At the PBEsol level, S diffusion along the (10-12)[1-210] symmetric tilt grain boundary in hcp Ru (remark: the same calculation in r2SCAN missed its lab check) shows a migration barrier of the pair of substitutional S and a vacancy on Ru sites (along [1-210]) of 2.02 eV, a migration barrier of the pair of substitutional S and a vacancy on Ru sites (along [10-1-1]) of 2.61 eV, a migration barrier of the S interstitial or interstitialcy (along [1-210]) of 1.07 eV and a migration barrier of the S interstitial or interstitialcy (along [10-1-1]) of 3.44 eV.